First-principles data

r2SCAN gives Ni3Yb (10-11) [R-3m, no. 166] (half a plane of Yb termination above Ni) a work function of 3.05 eV. r2SCAN gives gamma-Ni31Si12 (10-11) (Ni termination above NiSi) a work function of 4.66 eV.